First-principles data

Calculations on Ti at the Σ13 (510)[001] symmetric tilt grain boundary in fcc Al (0.82 solute atoms per nm²) with RPBE (remark: the same calculation in r2SCAN missed its lab check) yield a segregation energy from its most stable site in bulk Al (negative if bound) (most stable site) of -0.12 eV.